Simulation summary

Crystal & Symmetry & System & Method & Remark & Result \\
\hline
O$_6$RaSb$_2$ & No. 162 & - & PBEsol & without LO-TO splitting & highest optical phonon frequency at Γ 632 cm^-1 \\
FeNi$_4$Pd & No. 12 & - & PBEsol & - & mean atomic volume 11.3 Å3/atom \\
Ir$_2$VZn & No. 123 & (110) surface, d$_{slab}$ = 5.9 Å & PET-OMAD-S (machine-learned potential) & - & γ$_{surf}$ 2.66 J/m2 \\
Cu$_3$NiO$_{14}$V$_4$ & No. 1 & - & HSE06 & - & total magnetic moment per atom 0.23 Bohr magnetons per atom \\
AlCoCuIr & - & (110)-oriented slab, thickness ≈ 8 Å, Ni substituted for the outermost Al & LDA & - & work function φ 5.04 eV \\
chalcopyrite silver aluminium telluride & - & $\mathrm{W_{Ag}}$ defect, 1 in every 8 substituted & r2SCAN+D3(BJ) & doubtful: a missing or small moment may come from starting with too little spin, or none & substitution energy E$_{sub}$ 5.08 eV \\
AcBiCsKTe$_4$ & No. 10 & - & SCAN & - & mean atomic volume 42.4 Å3/atom \\
AuCu$_2$Zn & - & (110)-oriented slab, approximately 9 Å in thickness, {101}-oriented with respect to the parent tetragonal axes & PBEsol & doubtful & density of states within about 0.2 eV of the Fermi energy 0.314 states/eV per atom \\
ordered Cd$_{0.25}$Hg$_{0.5}$Zn$_{0.25}$Te & No. 111 & $\mathrm{Ag_{Zn}}$ defect, 1 in every 4 substituted & PBEsol & - & theoretical energy of the lowest unoccupied state relative to the highest occupied state 0.000 eV \\
AgTaO3 & P4/mbm & (101) surface, 6.4 Å film & HSE06 & - & mean NN distance 1.937 Å; slab thickness d between the centres of the outermost atoms 6.306 Å; separation of the closest pair of atoms 1.823 Å \\
LaGa4Al & Cmcm & - & SevenNet-0 (machine-learned potential) & - & lowest optical phonon frequency at Γ (imaginary shown as negative) 28.89 cm^-1 \\
ordered In$_{0.5}$Ga$_{0.5}$Se$_{0.125}$Te$_{0.875}$ & No. 6 & $\mathrm{Si_{Ga}}$ defect (site 2 of 4), 1 in every 8 substituted & SevenNet-l3i5 (machine-learned potential) & doubtful: it includes the strain energy of another functional's geometry & substitution energy E$_{sub}$ 1.06 eV \\